DFT results

Q: What does PBEsol give for a neutral Ag-site vacancy (V_Ag) in YAg4Al8 (space group C2/m) (relative to the pure elements, supercell of 26 atoms)?
A: The energy of formation is 0.42 eV.

Q: What does r²SCAN give for a neutral Sc-site vacancy (V_Sc) (8-fold site) in Sc4PdAg3 (space group P4/mmm) (relative to the pure elements, supercell of 32 atoms)?
A: The energy of formation is 2.02 eV.

Task: estimate the PBEsol result for neutral antisite S on the Zn sublattice (S_Zn) (site 2 of 2) in MgZn2S3 (space group P31m) (relative to the pure elements, supercell of 36 atoms).
Answer: energy of formation 3.64 eV

Task: estimate the PBEsol result for a neutral La-site vacancy (V_La) (site 1 of 2) in La3Pt2Si4 (space group C2/m) (relative to the pure elements, supercell of 27 atoms).
Answer: energy of formation 4.63 eV

Task: estimate the r²SCAN result for a neutral Nb-site vacancy (V_Nb) (site 1 of 3) in ordered ZrTa0.25Nb0.75N2 (space group Amm2) (relative to the pure elements, supercell of 32 atoms).
Answer: energy of formation 1.91 eV

Task: estimate the r²SCAN result for a neutral Cd-site vacancy (V_Cd) (site 6 of 6) in Cd6S2Se3Te (space group P3m1) (relative to the pure elements, supercell of 48 atoms) (remark: doubtful).
Answer: energy of formation 3.40 eV

Q: What does r²SCAN give for neutral antisite Pd on the In sublattice (Pd_In) in Pd2Au3In3 (space group P31m) (relative to the pure elements, supercell of 24 atoms)?
A: The energy of formation is 0.52 eV.

Q: What does PBEsol give for a neutral Sn vacancy in SnGe5Si2 (space group Pmm2) (32-atom cell, from the pure elements)?
A: The energy of formation is 2.54 eV.

Q: What does r²SCAN give for neutral antisite In on the Cu sublattice (In_Cu) (site 1 of 4) in Cu8In3Sn (space group P3m1) (relative to the pure elements, supercell of 36 atoms)?
A: The energy of formation is 0.94 eV.

Q: What does HSE06 give for neutral antisite Y on the Zn sublattice (Y_Zn) in YIrZn (space group Cmcm) (relative to the pure elements, supercell of 36 atoms) (remark: doubtful: it includes the strain energy of another functional's geometry)?
A: The energy of formation is 0.53 eV.

Q: What does r²SCAN+rVV10 give for neutral antisite Ga on the Rh sublattice (Ga_Rh) (8-fold site) in CrRh4Ga3 (space group R-3m) (relative to the pure elements, supercell of 32 atoms)?
A: The energy of formation is 2.12 eV.

Q: What does HSE06+D3(BJ) give for a neutral Mo-site vacancy (v_Mo) (site 2 of 2) in VMo2NbS8 (space group Cm) (relative to the pure elements, supercell of 24 atoms) (remark: doubtful: it includes the strain energy of another functional's geometry)?
A: The energy of formation is 5.21 eV.